Calculated properties

At the OFR2 level, Ba2SrV2O8 (R-3m, rhombohedral) shows a harmonic mean of the directional hole effective masses of 2.478 mₑ. According to DFT-PBEsol, BaVBiO6 (P312, trigonal) (remark: doubtful) has a harmonic mean of the directional hole effective masses of 2.102 mₑ. According to r²SCAN+D3(BJ), Al4SiGe3O14 (R-3m, rhombohedral) has a harmonic mean of the directional hole effective masses of 1.093 mₑ. According to DFT (LDA), LiY2AuO2Te2 (P-4m2, tetragonal) has a harmonic mean of the directional hole effective masses of 0.357 mₑ. At the DFT (r2SCAN) level, SrLa2S2H4 (I4/mmm, tetragonal) shows a harmonic mean of the directional hole effective masses of 0.507 mₑ. According to r²SCAN+D4, As2OSe2 (P2_1, monoclinic) has a harmonic mean of the directional hole effective masses of 0.252 mₑ. According to DFT (r2SCAN), CaGa2Sb2O7 (R32, rhombohedral) (remark: doubtful) has a harmonic mean of the directional hole effective masses of 1.466 mₑ. At the DFT (LDA) level, GaAl2N2P (P21) (remark: doubtful) shows a harmonic mean of the directional hole effective masses of 0.530 mₑ. According to MVS, YAgS2 (C2/m, monoclinic) has a harmonic mean of the directional hole effective masses of 0.515 mₑ. According to DFT-PBEsol, Ba2YAuO6 (Fm-3m, cubic) (remark: doubtful) has a harmonic mean of the directional hole effective masses of 2.552 mₑ. According to DFT (r2SCAN), TiIrBi (F-43m) has a harmonic mean of the directional hole effective masses of 0.363 mₑ. At the SCAN level, LaAuS2 (R-3m, rhombohedral) shows a harmonic mean of the directional hole effective masses of 0.666 mₑ. According to rMGGAC, K2H2SSe (Pm, monoclinic) has a harmonic mean of the directional hole effective masses of 1.140 mₑ. According to r²SCAN+D3(BJ), TiO3 (Cmcm, orthorhombic) (remark: doubtful) has a harmonic mean of the directional hole effective masses of 3.544 mₑ. According to DFT-PBEsol, Rb2K2Au4SeS3 (Imm2, orthorhombic) has a harmonic mean of the directional hole effective masses of 0.818 mₑ, a GH of 6.91 GPa, a Young's modulus (Voigt–Reuss–Hill average) of 17.94 GPa, a highest phonon frequency at q = 0 for the cell used in the calculation of 334.4 cm^-1, a mixing enthalpy with respect to Amm2 RbKAu2S2 and Amm2 RbKAu2Se2 of 2.529 meV atom⁻¹ and an isotropic Poisson ratio (VRH) of 0.298. At the DFT (r2SCAN) level, Sn3N4 (Pnma, orthorhombic) (remark: doubtful) shows a harmonic mean of the directional hole effective masses of 1.082 mₑ. At the LAK level, Mg2ZnSeTe2 (I-4m2, tetragonal) shows a harmonic mean of the directional hole effective masses of 0.435 mₑ. At the DFT (r2SCAN) level, In2Ga3As3P2 (R3m, rhombohedral) shows a harmonic mean of the directional hole effective masses of 0.143 mₑ. According to DFT (r2SCAN), YSi2NbO8 (I-4m2, tetragonal) has a harmonic mean of the directional hole effective masses of 2.491 mₑ, a GH of 99.36 GPa, a Young's modulus (Voigt–Reuss–Hill average) of 258.0 GPa, a stiffness matrix element C11 of 399.0 GPa and a stiffness matrix element C12 of 58.54 GPa. At the revTPSS level, GaNbO4 (P2_12_12, orthorhombic) shows a harmonic mean of the directional hole effective masses of 1.736 mₑ. At the DFT-PBEsol level, Sr2Li2AsPO8 (Amm2) shows a harmonic mean of the directional hole effective masses of 2.552 mₑ. According to AM05, MgAg2SiS4 (Pmn2_1, orthorhombic) has a harmonic mean of the directional hole effective masses of 1.010 mₑ. According to r²SCAN+D3(BJ), Hf2PtS4Se2 (C2/m, monoclinic) has a harmonic mean of the directional hole effective masses of 0.519 mₑ. According to DFT-PBEsol, Li2SnO3 (Cmc2_1, orthorhombic) has a harmonic mean of the directional hole effective masses of 1.278 mₑ, a GH of 27.76 GPa, a Young's modulus (Voigt–Reuss–Hill average) of 72.24 GPa, an isotropic Poisson ratio (VRH) of 0.301 and a polycrystalline longitudinal sound velocity of 4.829 km s⁻¹.